Calculated properties

## a 2-atom Nb cluster on α-cristobalite SiO2(101) with 2.4 OSiMe3 and 2.4 OH per nm², unreacted with the surface
HSE06+D3(BJ)//r²SCAN+rVV10 results
remark: the same calculation in r2SCAN+rVV10 missed its lab check; may include a change of the surface itself; an atom lies within the surface; rests on an intact structure that is metastable against reacting with the surface; the flat form isn't level
flat-lying to heaped or upright conversion energy: 0.17 eV

## solid Fe(C8H7)(C5H5) (C8H7 has SMILES CC#Cc1ccc[cH-]1), molecular solid crystallizing in P-1, primitive cell containing 4 formula units
PBE0-D4//rev-vdW-DF2 results
remark: the same calculation in rev-vdW-DF2 missed its lab check on differences between like compounds; melting and decomposition are ignored; this method overstates metal-organics' vapor pressures, on average over tenfold
log₁₀(P_sat/Pa) at 25 °C: 1.0
log₁₀(P_sat/Pa) at 75 °C: 3.1
log₁₀(P_sat/Pa) at 125 °C: 4.7
T_sub at a vapor pressure of 1 Torr: 323 K

## amorphous In-Ga-Zn oxide (In:Ga:Zn = 2:3:1), O atom (bonded to 1 In and 2 Ga; 3.80 Å from the defect) at an O vacancy (charge +2; the missing O was bonded to 1 In, 1 Ga and 1 Zn; nearest metals Zn at 1.7 Å, Ga at 1.9 Å, In at 2.3 Å, Ga at 3.5 Å and Ga at 3.8 Å)
HSE06 on r²SCAN geometries results
remark: such values missed their lab check; a learned potential made the glass; the sign means little, as η is near 1
C_Q (e²qQ/h) of ¹⁷O: -5.66 MHz

## zinc-blende GaP in F-43m, Ga on P's site, net spin 2 μB at charge 0 and 1 μB at charge -1
DD-r²SCAN results
remark: the spin is unsure; such values missed their lab check
reorganisation energy λ for q = 0, starting at the q = -1 equilibrium geometry: 0.24 eV
electron–phonon coupling strength (Huang–Rhys factor) in charge state 0, from the geometry of charge state -1: 12
effective phonon energy at charge 0, 0/-1 configuration coordinate: 19 meV
reorganisation energy λ for q = -1, starting at the q = 0 equilibrium geometry: 0.28 eV
electron–phonon coupling strength (Huang–Rhys factor) in charge state -1, from the geometry of charge state 0: 12
effective phonon energy at charge -1, 0/-1 configuration coordinate: 22 meV

## the reaction SiH2I2* → SiHI2* + H* on Si-terminated Mo3Si(110) precovered with 8.9 Cl per nm², 1.35 nm² cell
optB88-vdW//rev-vdW-DF2 results
remark: the same calculation in rev-vdW-DF2 missed its lab check on clean surfaces' barriers; the barrier may be too high, as the path starts above the reactants' lowest state; the surface itself rearranges; the layer rearranges into a higher form than its reference, and a lower one may exist; it binds differently on the clean surface
ΔΔE_TS (covered − clean, each vs. gas phase): 3.83 eV

## hydroxylated α-Al2O3(0001) slab carrying 15.3 bridging OH groups per square nanometre, reaction O-H* + (O)2Zr(C5H5)(NMe2)* → (O)3Zr(C5H5)* + HNMe2 (later ligand exchange; following O-H* + ZrCp(NMe2)3 → O-Zr(C5H5)(NMe2)2* + HNMe2 and then O-H* + O-Zr(C5H5)(NMe2)2* → (O)2Zr(C5H5)(NMe2)* + HNMe2; the grafted Zr is bonded to three O of the surface), 1.37 nm² supercell
HSE06-D3(BJ)//r²SCAN+rVV10 results
remark: the proton has already passed before the step; the saddle may be that of another motion; the starting fragment isn't quite the equation's
computed E_gap (thin slab, incl. surface states, TS): 5.08 eV

## aluminium nitride, Mg_{Al}-Mg_{Al} pair, charge 0, spin 1, about Cs symmetry, nucleus: N with 2 Al at 1.87 Å and 2 Mg at 2.02 to 2.19 Å, with the most spin
r²SCAN on HSE06 geometries results
C_Q(¹⁴N): 5.39 MHz
Voronoi atomic spin population ρ: 0.651 electrons

## fluorinated m-HfO2(-111) at a coverage of 18.3 F atoms nm⁻², C atom (bonded to 2 O and C) of intact adsorbed EtCOOH, adsorption density 0.76 nm⁻²
r²SCAN on r²SCAN+rVV10 geometries results
remark: the surface is metastable, as it has a lower form; a bond of the surface opens; less sure, as electrons probably drifted into a level that the hole pulls down
net Bader charge of the core-ionized carbon atom, core-hole charge included: 0.50 e
increase in the adsorbate's Bader electron population with the core hole (an overestimate of the charge transfer): 0.15